Within r²SCAN, a neutral Al-on-Hf antisite (site 2 of 5) in Hf12ZrAl3 [P4/mmm] (32-atom cell, from the pure elements) is found to have a formation enthalpy of -0.43 eV.
A neutral Se-on-S antisite in Pb2SSe [P4/mmm, #123] (32-atom cell, μi = μi(pure element)) was studied in PET-OMat-S (machine-learned potential), where its formation enthalpy equals -0.08 eV.
YGa2AlN4 [Pmm2, #25] was studied in M06, where its calculated maximum bandgap in the neighbourhood of the Fermi energy equals 3.572 eV and its calculated energy separation between the highest filled and lowest empty states equals 3.572 eV.
Ca2Mg2Cu [R-3m, #166] was studied in GGA-PBEsol, where its electronic density of states near the Fermi level (within about 0.2 eV) equals 0.572 states/eV per atom, its G_Hill equals 18.52 GPa, its Hill-averaged Young's modulus equals 46.84 GPa, its stiffness matrix element C11 equals 70.28 GPa, its stiffness matrix element C12 equals 21.69 GPa and its stiffness matrix element C13 equals 12.54 GPa.